Calculated properties

[r2SCAN+rVV10] La2Tl2Te (P63/mmc): D_calc = 8.32 g/cm³, cohesive energy (E_coh) = 4.17 eV per atom, N(EF) = 0.08 per eV per atom